At the DD-RSH-CAM level, a B<sub>O</sub> center in ferroelectric lithium metatantalate shows a distance from the B atom to its nearest neighbour, Ta (charge -3) of 2.07 Å and a displacement of the B atom from the lattice site (charge -3) of 0.81 Å.